Computed values

formula; space group; system; functional; result
cubic Laves phase LuAl₂; -; neutral Al vacancy defect (Vac_{Al}), 24-site supercell; r2SCAN meta-GGA; density of states within about 0.4 eV of the Fermi level 0.549 states/eV per atom
Hg1 Mg2; No. 62; Al substitutional on Hg (Al_{Hg}), 1 in every 8 substituted; DFT-LDA; density of states within about 0.4 eV of the Fermi level 0.335 states/eV per atom
Ca3 Cu2 O6 Zn1; No. 10; -; optB86b-vdW; density of states within about 0.4 eV of the Fermi level 0.147 states/eV per atom
HfZr2TiN4; Cmmm; C substituting for N (next to 2 Hf, 2 Ti and 2 Zr), 25% C; WC; density of states within about 0.4 eV of the Fermi level 0.312 states/eV per atom
Nb5 Se4; No. 87; -; GGA-PBE; density of states within about 0.4 eV of the Fermi level 0.530 states/eV per atom
Nb1 Se4 W1; No. 187; neutral W-on-Se antisite defect (W_{Se}) (next to 3 Nb), 24-site supercell; rVV10; density of states within about 0.4 eV of the Fermi level 0.225 states/eV per atom
Hf1 Se1 Te1; No. 156; Bi substitutional on Te (Bi_{Te}) (site 3 of 3), 8.33% Bi substitution; PBE+D3(BJ); density of states within about 0.4 eV of the Fermi level 0.271 states/eV per atom
Sb2 V3; No. 166; -; DFT-LDA; density of states within about 0.4 eV of the Fermi level 0.793 states/eV per atom
P2 Te4 Ti3 Zr1; -; neutral Ti vacancy defect (Vac_{Ti}) (site 3 of 3) in a sheet, 20-site supercell; GGA-PBE; density of states within about 0.4 eV of the Fermi level 0.530 states/eV per atom
Cr1 Hf2 N3; No. 69; -; GGA-PBEsol; "density of states within about 0.4 eV of the Fermi level 0.315 states/eV per atom; spin polarisation near the Fermi level 1.86 %; largest spin moment on one atom 2.555 μB"
Cr1 P2 Se8 V1; No. 5; -; DFT-LDA; "density of states within about 0.4 eV of the Fermi level 0.398 states/eV per atom; spin polarisation near the Fermi level 64.19 %; largest spin moment on one atom 3.040 μB"
S1 Se3 Ta2; No. 156; Br substitutional on Se (Br_{Se}) (site 3 of 3), 1 in every 12 substituted; r2SCAN meta-GGA; density of states within about 0.4 eV of the Fermi level 0.508 states/eV per atom